compound, symmetry, functional, average volume per atom [Å³/atom]
SrYRu2Si2, P4mm, HSE06 hybrid DFT, 21.7
ordered In0.5Ga0.25Al0.25As0.25Sb0.75, "Cm, #8", GGA-PBEsol, 29.9